Simulation summary

LaYAl2O6 [Imm2] (at 9 GPa) was studied in vdW-DF-cx (remark: doubtful), where its hole mass (harmonic mean over directions) equals 1.037 m_e. Mg₂PdY₃ [P4/mmm] was studied in PET-OMat-S (machine-learned potential), where its elastic constant C44 equals 27.51 GPa, its Poisson's ratio (Hill average) equals 0.316, its longitudinal speed of sound in a polycrystal equals 4.115 km/s, its transverse speed of sound in a polycrystal equals 2.132 km/s and its elastic Debye temperature equals 242.1 K. Within DFT-PBEsol, Ho₂CN₂O₂ [P3̄m1] (P = 20 GPa) (remark: doubtful: the cells may be in different spin or electronic states, so their differences needn't come from the stated change) is found to have a largest spin moment on one atom of 3.841 μB. CdAs₂ [I4₁22] ((110) biaxial strain, ε∥ = +2%, ε⊥ = 0) was studied in DFT-PBEsol, where its onset of strong absorption (10 per μm) equals 1.474 eV, its reflectance at 589 nm equals 51.05 %, its refractive index at 589 nm equals 5.104, its extinction coefficient at 589 nm equals 2.109, its refractive index at 193 nm equals 1.083 and its extinction coefficient at 193 nm equals 2.231.